Simulation summary

Formula & Case & Theory & Remark & log10 of the forward rate constant in s⁻¹ at 200 °C & log10 of the forward rate constant in s⁻¹ at 300 °C & log10 of the forward rate constant in s⁻¹ at 400 °C \\
\hline
reaction Ru(cymene)(chd)* → Ru(cyclo[C(CH(CH3)2)CHCHC(CH2)CHCH])(chd)* + H* on Ru(0001) precovered with 3.8 NH per nm² & 1.59 nm² cell, chd: 1,3-cyclohexadiene, cymene: p-cymene & harmonic transition-state theory on r2SCAN+rVV10//rev-vdW-DF2 & the same calculation in rev-vdW-DF2 missed its lab check on clean surfaces' barriers; may be too fast, as any rise to the separated fragments isn't counted & 12.5 & 12.5 & 12.5 \\